Computed values

Q: What does DFT (r2SCAN) give for SrMgCuZn2 (Imm2, no. 44)?
A: The elastic constant (C44) is 30.4 GPa, the elastic constant (C55) is 27.3 GPa and the elastic constant (C66) is 24.5 GPa.

Q: What does DFT (r2SCAN) give for Ta5RhPt4 (P4/mmm, no. 123)?
A: The elastic constant (C11) is 483 GPa, the elastic constant (C12) is 127 GPa, the elastic constant (C13) is 173 GPa, the elastic constant (C33) is 469 GPa, the elastic constant (C44) is 151 GPa and the elastic constant (C66) is 44.1 GPa.

Task: estimate the r²SCAN+rVV10 result for C8H6Br2CuN2 (C2/m, no. 12).
Answer: elastic constant (C46) 3.8 GPa

Task: estimate the DFT (r2SCAN) result for Ti4CN (P21/c).
Answer: elastic constant (C46) -10.8 GPa

Task: estimate the DFT (r2SCAN) result for ScNb2Si2 (P4/mbm, no. 127).
Answer: elastic constant (C11) 333 GPa, elastic constant (C12) 68.7 GPa, elastic constant (C13) 97.3 GPa, elastic constant (C33) 292 GPa, elastic constant (C44) 134 GPa and elastic constant (C66) 117 GPa

Q: What does DFT (r2SCAN) give for LaSn2Ge (P4/mmm, no. 123)?
A: The elastic constant (C11) is 97.8 GPa, the elastic constant (C12) is 49.4 GPa, the elastic constant (C13) is 46.7 GPa, the elastic constant (C33) is 88.0 GPa, the elastic constant (C44) is 36.0 GPa and the elastic constant (C66) is 45.9 GPa.

Q: What does DFT (r2SCAN) give for Co3Ir (Pmmn, no. 59)?
A: The elastic constant (C11) is 420 GPa, the elastic constant (C12) is 135 GPa, the elastic constant (C13) is 159 GPa, the elastic constant (C22) is 360 GPa, the elastic constant (C23) is 218 GPa and the elastic constant (C33) is 386 GPa.

Q: What does r²SCAN+rVV10 give for C18H20CuN6O8 (P-1, no. 2)?
A: The elastic constant (C44) is 14.5 GPa, the elastic constant (C55) is 16.9 GPa, the elastic constant (C66) is 7.4 GPa, the elastic constant (C14) is -7.0 GPa, the elastic constant (C15) is 3.7 GPa and the elastic constant (C16) is -6.1 GPa.

Task: estimate the DFT (r2SCAN) result for Ta4Ga2CN (P-3m1).
Answer: elastic constant (C11) 351 GPa, elastic constant (C12) 158 GPa, elastic constant (C13) 158 GPa, elastic constant (C33) 359 GPa, elastic constant (C44) 150 GPa and elastic constant (C14) 1.9 GPa

Q: What does r²SCAN+U give for ZnNiAs2O7 (P2_1/c, no. 14)?
A: The elastic constant (C11) is 214 GPa, the elastic constant (C12) is 106 GPa, the elastic constant (C13) is 80.8 GPa, the elastic constant (C22) is 183 GPa, the elastic constant (C23) is 86.2 GPa and the elastic constant (C33) is 142 GPa.

Task: estimate the DFT (r2SCAN) result for CaMgAl4 (F-43m).
Answer: elastic constant (C11) 103 GPa, elastic constant (C12) 43.4 GPa and elastic constant (C44) 23.3 GPa

Task: estimate the DFT (r2SCAN) result for La5Bi2O12 (C2/m, no. 12).
Answer: elastic constant (C44) 37.0 GPa, elastic constant (C55) 47.9 GPa, elastic constant (C66) 40.1 GPa, elastic constant (C15) 3.9 GPa, elastic constant (C25) -2.1 GPa and elastic constant (C35) 0.9 GPa

Task: estimate the r²SCAN+U result for ZnIn2VO6 (P1, no. 1).
Answer: elastic constant (C11) 291 GPa, elastic constant (C12) 141 GPa, elastic constant (C13) 84.0 GPa, elastic constant (C22) 246 GPa, elastic constant (C23) 71.4 GPa and elastic constant (C33) 180 GPa

Q: What does r²SCAN+rVV10 give for 1T-PdSe2?
A: The elastic constant (C11) is 148 GPa, the elastic constant (C12) is 58.4 GPa, the elastic constant (C13) is 40.5 GPa, the elastic constant (C33) is 60.9 GPa, the elastic constant (C44) is 20.0 GPa and the elastic constant (C14) is -11.5 GPa.

Q: What does r²SCAN+rVV10 give for AgAu2F12 (P-1, no. 2)?
A: The elastic constant (C11) is 31.1 GPa, the elastic constant (C12) is 15.6 GPa, the elastic constant (C13) is 17.9 GPa, the elastic constant (C22) is 46.8 GPa, the elastic constant (C23) is 19.9 GPa and the elastic constant (C33) is 42.7 GPa.

Task: estimate the r²SCAN+U result for Ba2NiRhO6 (Fm-3m, no. 225).
Answer: elastic constant (C11) 218 GPa, elastic constant (C12) 100 GPa and elastic constant (C44) 86.4 GPa

Task: estimate the DFT (r2SCAN) result for ScRu5Al4 (P4/mmm).
Answer: elastic constant (C11) 312 GPa, elastic constant (C12) 142 GPa, elastic constant (C13) 148 GPa, elastic constant (C33) 311 GPa, elastic constant (C44) 88.3 GPa and elastic constant (C66) 109 GPa

Q: What does r²SCAN+U give for BaMnP2O7 (P-1, no. 2)?
A: The elastic constant (C45) is 4.9 GPa, the elastic constant (C46) is 3.8 GPa and the elastic constant (C56) is -3.0 GPa.

Q: What does DFT (r2SCAN) give for Sc4InS2 (Cmcm)?
A: The elastic constant (C11) is 144 GPa, the elastic constant (C12) is 69.4 GPa, the elastic constant (C13) is 46.9 GPa, the elastic constant (C22) is 120 GPa, the elastic constant (C23) is 65.5 GPa and the elastic constant (C33) is 150 GPa.

Task: estimate the r²SCAN+rVV10 result for Pb2SiSe4 (P2_1/c, no. 14).
Answer: elastic constant (C11) 33.0 GPa, elastic constant (C12) 7.9 GPa, elastic constant (C13) 23.8 GPa, elastic constant (C22) 35.5 GPa, elastic constant (C23) 10.5 GPa and elastic constant (C33) 35.4 GPa

Q: What does DFT (r2SCAN) give for Sc6AsS3 (P2_1/m, no. 11)?
A: The elastic constant (C46) is 7.0 GPa.

Task: estimate the DFT (r2SCAN) result for LaNiPt4 (P6/mmm, no. 191).
Answer: elastic constant (C11) 287 GPa, elastic constant (C12) 141 GPa, elastic constant (C13) 124 GPa, elastic constant (C33) 308 GPa and elastic constant (C44) 73.4 GPa

Q: What does DFT (r2SCAN) give for NbMnCo4 (F-43m, no. 216)?
A: The elastic constant (C11) is 248 GPa, the elastic constant (C12) is 157 GPa and the elastic constant (C44) is 107 GPa.

Q: What does r²SCAN+rVV10 give for C7H10N2O2 (P-1, no. 2)?
A: The elastic constant (C45) is 3.5 GPa, the elastic constant (C46) is 2.6 GPa and the elastic constant (C56) is 1.9 GPa.